When RbPdPu2S4 (space group #63) is calculated with r²SCAN, the ħω_p is 1.04 eV, the RMS Fermi velocity is 1.35 ×10⁵ m/s, the ρλ is 74.8 ×10⁻¹⁶ Ω m², the minimum plasma frequency is 0.23 eV, the ħω_p (max) is 1.67 eV and the best-axis ρλ is 31.2 ×10⁻¹⁶ Ω m².

When LuCuSn (space group #194) is calculated with r²SCAN, the ħω_p is 3.64 eV, the RMS Fermi velocity is 5.96 ×10⁵ m/s, the ρλ is 23.8 ×10⁻¹⁶ Ω m², the minimum plasma frequency is 2.55 eV, the ħω_p (max) is 4.07 eV and the best-axis ρλ is 20.3 ×10⁻¹⁶ Ω m².

When ZrTi2Ni3PdAs4 (space group #6) is calculated with r²SCAN, the ħω_p is 1.22 eV, the RMS Fermi velocity is 2.32 ×10⁵ m/s, the ρλ is 82.8 ×10⁻¹⁶ Ω m², the minimum plasma frequency is 1.06 eV, the ħω_p (max) is 1.39 eV and the best-axis ρλ is 64.5 ×10⁻¹⁶ Ω m².

We ran r²SCAN on Sc3NiIr (space group #59) and found that its ħω_p is 3.20 eV, its RMS Fermi velocity is 2.70 ×10⁵ m/s, its ρλ is 14.1 ×10⁻¹⁶ Ω m², its minimum plasma frequency is 2.59 eV, its ħω_p (max) is 3.71 eV and its best-axis ρλ is 11.6 ×10⁻¹⁶ Ω m².

When Ca16Mg12Al (space group #8) is calculated with r²SCAN, the ħω_p is 1.96 eV, the RMS Fermi velocity is 2.44 ×10⁵ m/s, the ρλ is 34.2 ×10⁻¹⁶ Ω m², the minimum plasma frequency is 1.84 eV, the ħω_p (max) is 2.03 eV and the best-axis ρλ is 32.0 ×10⁻¹⁶ Ω m².

We ran r²SCAN on SrCa2Pd7B2 (space group R-3m) and found that its ħω_p is 2.92 eV, its RMS Fermi velocity is 4.97 ×10⁵ m/s, its ρλ is 30.8 ×10⁻¹⁶ Ω m², its minimum plasma frequency is 2.45 eV, its ħω_p (max) is 3.69 eV and its best-axis ρλ is 20.8 ×10⁻¹⁶ Ω m².

When TiTaPd6 (space group P4/mmm) is calculated with r²SCAN, the ħω_p is 2.31 eV, the RMS Fermi velocity is 1.99 ×10⁵ m/s, the ρλ is 21.3 ×10⁻¹⁶ Ω m², the minimum plasma frequency is 2.05 eV, the ħω_p (max) is 2.74 eV and the best-axis ρλ is 14.2 ×10⁻¹⁶ Ω m².

We ran r²SCAN on Ni2PdCu5 (space group #12) and found that its ħω_p is 5.15 eV, its RMS Fermi velocity is 4.57 ×10⁵ m/s, its ρλ is 9.37 ×10⁻¹⁶ Ω m², its minimum plasma frequency is 5.05 eV, its ħω_p (max) is 5.26 eV and its best-axis ρλ is 9.11 ×10⁻¹⁶ Ω m².

When Cu8Ge (space group #139) is calculated with r²SCAN, the ħω_p is 7.14 eV, the RMS Fermi velocity is 9.08 ×10⁵ m/s, the ρλ is 9.00 ×10⁻¹⁶ Ω m², the minimum plasma frequency is 6.93 eV, the ħω_p (max) is 7.54 eV and the best-axis ρλ is 7.91 ×10⁻¹⁶ Ω m².

We ran r²SCAN on Nb2PtS5 (space group C2/m) and found that its ħω_p is 0.52 eV, its RMS Fermi velocity is 1.30 ×10⁵ m/s, its ρλ is 287 ×10⁻¹⁶ Ω m², its minimum plasma frequency is 0.33 eV, its ħω_p (max) is 0.66 eV and its best-axis ρλ is 230 ×10⁻¹⁶ Ω m².

When AgGa3Al (space group P63mc) is calculated with r²SCAN, the ħω_p is 9.05 eV, the RMS Fermi velocity is 12.5 ×10⁵ m/s, the ρλ is 8.12 ×10⁻¹⁶ Ω m², the minimum plasma frequency is 8.70 eV, the ħω_p (max) is 9.72 eV and the best-axis ρλ is 7.52 ×10⁻¹⁶ Ω m².

When PtGaO2 (space group #166) is calculated with r²SCAN, the ħω_p is 4.56 eV, the RMS Fermi velocity is 9.03 ×10⁵ m/s, the ρλ is 22.8 ×10⁻¹⁶ Ω m², the minimum plasma frequency is 0.49 eV, the ħω_p (max) is 5.57 eV and the best-axis ρλ is 15.3 ×10⁻¹⁶ Ω m².